First-principles data

| formula | symmetry | system | theory | remark | result |
|---|---|---|---|---|---|
| Sc2Hf3Co3Cu2Sn2Sb3 | Imm2, #44 | - | r²SCANh | - | energy of formation -0.62 eV/atom |
| LiCuBeSnS4 | I-4, #82 | (1 2 3) surface plane | DFT-r2SCAN | may be polar | surface energy 0.62 J/m2 |